Computed values

According to r²SCAN, In on Mo's site in amorphous MoN (mean over sites) (remark: not checked against measurements; a learned potential made the glass; some hops end in hardly any well; only 2 sites gave a value; sites were chosen for an easy hop of the host's atom) has a relative activation energy for vacancy hopping vs Mo (barrier difference less binding) of -2.30 eV.